{"compound": "Al₂S₃", "space_group": "Cc", "system": "for T = 300 K", "method": "DFT-r2SCAN", "cubic anharmonic force as a percentage of the harmonic force at classical thermal displacements": 16, "percentage contribution of four-phonon processes to the scattering of heat-carrying phonons": 9, "coherences' conductivity κC as a percentage of total lattice thermal conductivity": 1}
{"compound": "PdF4", "space_group": "Fdd2", "method": "DFT-r2SCAN", "remark": "signs depend on the cell's orientation", "optical-phonon contribution to the Pockels tensor element r51 [pm/V]": -1.21, "optical-phonon contribution to the Pockels tensor element r13 [pm/V]": -0.60, "optical-phonon contribution to the Pockels tensor element r42 [pm/V]": -1.17, "optical-phonon contribution to the Pockels tensor element r23 [pm/V]": -0.49, "optical-phonon contribution to the Pockels tensor element r33 [pm/V]": -1.00}
{"compound": "double perovskite Sr₂YBiO₆", "system": "for T = 600 K", "method": "DFT-r2SCAN", "κL [W/mK]": 1.9, "isotopically pure lattice thermal conductivity [W/mK]": 1.9, "lattice contribution to the thermal conductivity with 100 nm grains [W/mK]": 1.6, "lattice thermal diffusivity [mm²/s]": 0.72, "ρc_v [MJ/(m³ K)]": 2.65, "heat-capacity-weighted mean anharmonic linewidth relative to frequency (%)": 6.7}
{"compound": "CaSn₂O₅", "space_group": "Cmcm", "system": "for T = 300 K", "method": "DFT-r2SCAN", "phonon thermal conductivity along the a axis [W/mK]": 5.9, "b-axis lattice thermal conductivity [W/mK]": 4.1, "c-axis phonon thermal conductivity kph [W/mK]": 4.6}
{"compound": "shandite-type Ni₃Sn₂S₂", "method": "PBEsol+SOC", "electron–phonon coupling constant λ": 0.39, "Σλ_ν/λ for the three lowest phonon branches (ν = 1–3) [%]": 22, "superconducting critical temperature Tc [K]": 0.20, "anisotropic superconducting transition temperature [K]": 0.23, "McMillan Tc [K]": 0.23, "Tc (Allen-Dynes) [K]": 0.23}
{"compound": "Ag₃NSeO₃", "space_group": "R3c", "system": "for T = 300 K", "method": "DFT-r2SCAN", "ω at 50% κph accumulation [cm^-1]": 35, "ω at 90% κph accumulation [cm^-1]": 206}
{"compound": "MgB4O7", "space_group": "Cmcm", "system": "at 600 K", "method": "DFT-r2SCAN", "κL ∥ a (within one 100 nm grain) [W/mK]": 9.5, "lattice thermal conductivity κL of an individual 100 nm crystallite along the b axis [W/mK]": 9.1, "intragranular κ_lat along the c axis (grain size 100 nm) [W/mK]": 13}
{"compound": "MgZn₃Se₄", "space_group": "P-43m", "system": "for T = 300 K", "method": "DFT-r2SCAN", "κL [W/mK]": 13, "isotopically pure lattice thermal conductivity [W/mK]": 14, "lattice contribution to the thermal conductivity with 100 nm grains [W/mK]": 6.4, "lattice thermal diffusivity [mm²/s]": 7.9, "ρc_v [MJ/(m³ K)]": 1.65, "heat-capacity-weighted mean anharmonic linewidth relative to frequency (%)": 0.78}
{"compound": "WZ AlAs", "system": "holes", "method": "r2SCAN+SOC", "highest power factor normalised by the relaxation time at 300 K [×10¹⁰ W/(m K² s)]": 5.3, "highest power factor normalised by the relaxation time at 600 K [×10¹⁰ W/(m K² s)]": 20, "highest power factor normalised by the relaxation time at 900 K [×10¹⁰ W/(m K² s)]": 41}
{"compound": "AgCd₂GaSe₄", "space_group": "I-42m", "method": "r2SCAN+SOC", "remark": "The undoped crystal's own electrons and holes change the coefficient by 10 μV/K or more up to 10¹⁸ per cm³ at 900 K, and the second set's often at heavier doping and lower temperature too. Those values hang on the gap, and on giving electrons and holes the same relaxation time. r2SCAN usually makes a gap too narrow. HSE06 gives these bands a gap of 1.39 eV", "intrinsic electrical conductivity in the a direction divided by the relaxation time at 600 K [×10¹⁸ per Ω m s]": 0.00088, "intrinsic electrical conductivity in the a direction divided by the relaxation time at 900 K [×10¹⁸ per Ω m s]": 0.030, "undoped conductivity σ along lattice vector c divided by scattering time τ at 600 K [×10¹⁸ per Ω m s]": 0.00095, "undoped conductivity σ along lattice vector c divided by scattering time τ at 900 K [×10¹⁸ per Ω m s]": 0.032}
{"compound": "BaBi₆O₄(PO₄)₄", "space_group": "P-1", "system": "free carriers (electrons)", "method": "HSE06+SOC", "highest power factor normalised by the relaxation time at 300 K [×10¹⁰ W/(m K² s)]": 10, "highest power factor normalised by the relaxation time at 600 K [×10¹⁰ W/(m K² s)]": 11, "highest power factor normalised by the relaxation time at 900 K [×10¹⁰ W/(m K² s)]": 11}
{"compound": "BaSF6", "space_group": "C2", "method": "DFT-r2SCAN", "electronic dielectric constant": 2.43, "refraction index": 1.56, "Δn": 0.112, "normal-incidence reflectance below the band gap": 0.047, "electronic polarizability αe [Å³ per formula unit]": 9.28, "highest LO frequency of the IR-active modes [cm^-1]": 804}
{"compound": "Ag2CdGeS4", "space_group": "Pmn21", "method": "HSE06+SOC", "thermopower S (undoped, T = 900 K) [uV/K]": -715}
{"compound": "GeP₂S₆", "space_group": "R3", "method": "HSE06+SOC", "intrinsic carrier concentration at 900 K [cm⁻³]": 6.1e+15}
{"compound": "YMn₂O₅", "space_group": "Pbam", "method": "r2SCAN+U", "√⟨u²⟩ per Cartesian component for Y at 298 K [Å]": 0.061, "√⟨u²⟩ per Cartesian component for Mn at 298 K [Å]": 0.056, "√⟨u²⟩ per Cartesian component for O at 298 K [Å]": 0.071}
{"compound": "CuAs3O8", "space_group": "C2/m", "method": "HSE06+SOC", "intrinsic carrier concentration at 600 K [cm⁻³]": 3e+16, "intrinsic carrier concentration at 900 K [cm⁻³]": 1.1e+18}